With PET-OMat-S (machine-learned potential), we obtain for CoNi4 [Immm] an arithmetic mean of the Voigt and Reuss shear moduli of 96.79 GPa, a VRH Young's modulus of 249.7 GPa, a Voigt-Reuss-Hill Poisson ratio ν_VRH of 0.290, a speed of sound (longitudinal, polycrystalline) of 6.013 km/s, a S-wave velocity of the polycrystalline material of 3.269 km/s and a Debye temperature (elastic) of 491.7 K. With WC, we obtain for CdHfN2 [I41/amd] an arithmetic mean of the Voigt and Reuss shear moduli of 93.19 GPa, a VRH Young's modulus of 240.6 GPa, an elastic stiffness coefficient c11 of 349.2 GPa, an elastic stiffness coefficient c12 of 175.9 GPa and an elastic stiffness coefficient c13 of 133.1 GPa. Calculations on LuIrAl [P-62m] with PET-OMat-S (machine-learned potential) yield an arithmetic mean of the Voigt and Reuss shear moduli of 36.86 GPa, a VRH Young's modulus of 100.7 GPa, an elastic stiffness coefficient c11 of 161.2 GPa, an elastic stiffness coefficient c12 of 97.25 GPa, an elastic stiffness coefficient c13 of 111.8 GPa and an elastic stiffness coefficient c33 of 165.4 GPa. Calculations on Sr2IrPtSi2 [P-4m2] with PET-OMat-S (machine-learned potential) yield an arithmetic mean of the Voigt and Reuss shear moduli of 36.02 GPa, a VRH Young's modulus of 90.54 GPa, an elastic stiffness coefficient c11 of 141.7 GPa, an elastic stiffness coefficient c12 of 45.29 GPa, an elastic stiffness coefficient c13 of 35.76 GPa and an elastic stiffness coefficient c33 of 73.50 GPa. With r2SCAN, we obtain for NiTl2F6 [P-3m1] (on the lattice of PdTl2F6) an arithmetic mean of the Voigt and Reuss shear moduli of 6.18 GPa, a VRH Young's modulus of 16.70 GPa, an elastic stiffness coefficient c11 of 36.20 GPa, an elastic stiffness coefficient c12 of 20.63 GPa and an elastic stiffness coefficient c13 of 7.44 GPa. Calculations on Hf3Zr2In3 [Immm] (lattice fixed to that of Hf3Ti2In3) with MACE-MPA-0 (machine-learned potential) yield an arithmetic mean of the Voigt and Reuss shear moduli of 54.36 GPa, a VRH Young's modulus of 145.1 GPa, a Voigt-Reuss-Hill Poisson ratio ν_VRH of 0.335, a speed of sound (longitudinal, polycrystalline) of 4.528 km/s, a S-wave velocity of the polycrystalline material of 2.257 km/s and a Debye temperature (elastic) of 274.8 K. With SevenNet-0 (machine-learned potential), we obtain for NbAu2Co [P4/mmm] (remark: doubtful: it relaxed to a cell whose proportions differ from the given one's by over 8%) an arithmetic mean of the Voigt and Reuss shear moduli of 39.42 GPa, a VRH Young's modulus of 111.2 GPa, an elastic stiffness coefficient c11 of 269.4 GPa, an elastic stiffness coefficient c12 of 202.5 GPa, an elastic stiffness coefficient c13 of 179.7 GPa and an elastic stiffness coefficient c33 of 229.2 GPa. With PET-OMat-S (machine-learned potential), we obtain for La5YSe4 [I4/m] an arithmetic mean of the Voigt and Reuss shear moduli of 18.10 GPa, a VRH Young's modulus of 48.52 GPa, an elastic stiffness coefficient c11 of 90.57 GPa, an elastic stiffness coefficient c12 of 30.68 GPa, an elastic stiffness coefficient c13 of 22.51 GPa and an elastic stiffness coefficient c33 of 125.0 GPa. Calculations on Pt5Mn [P4/mmm] with PET-OMat-S (machine-learned potential) (remark: not the ground state) yield an arithmetic mean of the Voigt and Reuss shear moduli of 60.50 GPa, a VRH Young's modulus of 162.9 GPa, an elastic stiffness coefficient c11 of 288.2 GPa, an elastic stiffness coefficient c12 of 95.04 GPa, an elastic stiffness coefficient c13 of 150.5 GPa and an elastic stiffness coefficient c33 of 226.7 GPa. Calculations on K2HgSnS4 [C2] with MACE-MPA-0 (machine-learned potential) yield an arithmetic mean of the Voigt and Reuss shear moduli of 8.37 GPa, a VRH Young's modulus of 21.88 GPa, a Voigt-Reuss-Hill Poisson ratio ν_VRH of 0.307, a speed of sound (longitudinal, polycrystalline) of 2.836 km/s, a S-wave velocity of the polycrystalline material of 1.497 km/s and a Debye temperature (elastic) of 161.8 K. With PET-OMAD-S+D3(BJ) (machine-learned potential), we obtain for C6H21GaN3P [Cc] an arithmetic mean of the Voigt and Reuss shear moduli of 3.48 GPa, a VRH Young's modulus of 9.04 GPa and a Voigt-Reuss-Hill Poisson ratio ν_VRH of 0.299. With PET-OMat-S (machine-learned potential), we obtain for TaMoIr2Co4 [Cmmm] an arithmetic mean of the Voigt and Reuss shear moduli of 142.4 GPa, a VRH Young's modulus of 360.1 GPa, a Voigt-Reuss-Hill Poisson ratio ν_VRH of 0.265, a speed of sound (longitudinal, polycrystalline) of 5.554 km/s, a S-wave velocity of the polycrystalline material of 3.142 km/s and a Debye temperature (elastic) of 443.4 K. With MACE-MPA-0 (machine-learned potential), we obtain for GdNiO2 [P4/mmm] an arithmetic mean of the Voigt and Reuss shear moduli of 81.20 GPa, a VRH Young's modulus of 208.3 GPa, an elastic stiffness coefficient c11 of 322.4 GPa, an elastic stiffness coefficient c12 of 127.0 GPa, an elastic stiffness coefficient c13 of 70.23 GPa and an elastic stiffness coefficient c33 of 275.2 GPa. Calculations on TlInMnSnI6 [R3] with PET-OMat-S (machine-learned potential) yield an arithmetic mean of the Voigt and Reuss shear moduli of 5.81 GPa, a VRH Young's modulus of 15.64 GPa, an elastic stiffness coefficient c11 of 23.57 GPa, an elastic stiffness coefficient c12 of 14.05 GPa, an elastic stiffness coefficient c13 of 12.84 GPa and an elastic stiffness coefficient c33 of 25.70 GPa. Calculations on CaAgTeF [P4/nmm] with PET-MAD-S 1.6 (machine-learned potential) yield an arithmetic mean of the Voigt and Reuss shear moduli of 24.19 GPa, a VRH Young's modulus of 63.73 GPa, an elastic stiffness coefficient c11 of 100.6 GPa, an elastic stiffness coefficient c12 of 38.97 GPa, an elastic stiffness coefficient c13 of 43.51 GPa and an elastic stiffness coefficient c33 of 73.95 GPa. With PET-OMat-S (machine-learned potential), we obtain for FePt2Mn [Pmmm] (remark: not the ground state) an arithmetic mean of the Voigt and Reuss shear moduli of 80.94 GPa, a VRH Young's modulus of 210.1 GPa, a Voigt-Reuss-Hill Poisson ratio ν_VRH of 0.298, a speed of sound (longitudinal, polycrystalline) of 4.422 km/s, a S-wave velocity of the polycrystalline material of 2.372 km/s and a Debye temperature (elastic) of 323.7 K.